{"compound": "Ti2W3", "space_group": "R-3m, No. 166", "method": "HSE06", "calculated band gap [eV]": 0.0}
{"compound": "Hg7S2Se2Te3", "space_group": "R3m, No. 160", "method": "HSE06", "calculated band gap [eV]": 0.0}